With harmonic transition-state theory on optB88-vdW//rev-vdW-DF2, we obtain for NH₃(ads) → NH₂(ads) + H(ads) on acetylacetonate-covered Mo(321) (1.8 ligands/nm²) (1.67 nm² cell, acac: acetylacetonate) (remark: the same calculation in rev-vdW-DF2 missed its lab check on clean surfaces' barriers; the layer has a lower arrangement that the search missed; any barrier to entering the layer is left out) a log10 of the reaction probability per collision from the gas (300 °C, if the layer doesn't block it) of 0.0.

Calculations on the reaction Ru(dmpd)2* → Ru(dmpd)* + dmpd* on Ru(0001) precovered with 7.5 O per nm² (1.59 nm² cell, dmpd: 2,4-dimethylpentadienyl) with harmonic transition-state theory on optB88-vdW//rev-vdW-DF2 (remark: the same calculation in rev-vdW-DF2 missed its lab check on clean surfaces' barriers; the barrier may be far too high, as the path may not begin at the reactant's lowest pose; any barrier to entering the layer is left out; DFT didn't follow the whole path; the saddle is mainly another motion than the bond's breaking; may be too fast, as any rise to the separated fragments isn't counted) yield a log10 of the reaction probability per collision from the gas (300 °C, if the layer doesn't block it) of -1.5.

Calculations on the reaction Ir(EtCp)(chd)* → Ir(EtCp)* + chd* on Ir(111) precovered with 5.0 O per nm² (1.61 nm² cell, chd: 1,3-cyclohexadiene) with harmonic transition-state theory on RPBE//rev-vdW-DF2 (remark: the path may rise further; any barrier to entering the layer is left out; only an estimate, as no saddle converged; may be too fast, as any rise to the separated fragments isn't counted) yield a log10 of the reaction probability per collision from the gas (300 °C, if the layer doesn't block it) of -11.9.

Calculations on the reaction AlH3(N(CH3)3)* → AlH2(N(CH3)3)* + H* on Rh(111) precovered with 1.9 acac per nm² (1.57 nm² cell, acac: acetylacetonate) with harmonic transition-state theory on rev-vdW-DF2 (remark: this method missed its lab check on clean surfaces' barriers; may be too fast, as any rise to the separated fragments isn't counted) yield a log10 of the reaction probability per collision from the gas (300 °C, if the layer doesn't block it) of 0.0.